formula, space group, system, functional, remark, result
SnZr3, P6_3/mmc, -, r2SCAN-L, doubtful: it includes the strain energy of another functional's geometry, ΔE_f -0.35 eV/atom
ordered Al0.5Ga0.5N, P3m1, superlattice with a 3 + 3 repeat, DFT-HSE06, -, Debye characteristic temperature from elastic data 760.9 K